DFT results

Calculations on a cobalt atom occupying a silicon lattice site (Co_Si) in tetragonal ordered Ge0.25Si0.75 (space group P-4m2) (ordered alloy, 1c site with 4 Si nearest neighbors at an average distance of 2.36 Å) with HSE yield a dNN(Co–Si) at q = +1 of 2.34 angstrom, an off-center displacement of Co (charge state +1) of 0.06 angstrom, a dNN(Co–Si) at q = 0 of 2.31 angstrom, an off-center displacement of Co (charge state 0) of 0.03 angstrom, a dNN(Co–Si) at q = -1 of 2.32 angstrom and an off-center displacement of Co (charge state -1) of 0.02 angstrom.